DFT results

* AlN (0001) face with adsorbed fluorine (F/top-layer Al atomic ratio = 0.75), surface Al atom (bonded to 3 N and F; 1.8 Å below the adsorbate-free surface's top heavy atom; one of 3 alike) beside reacted SiMe3Cl (split into C3H9Si (on F) and Cl (on Al)), θ = 1.00 nm⁻²: r2SCAN ΔSCF on r2SCAN+rVV10 geometries (remark: its lab check passed, but had no case like this; the slab has an unscreened polarization field; other products may be lower) Al 2p3/2 core-level shift from the substrate line (final-state part only) 0.27 eV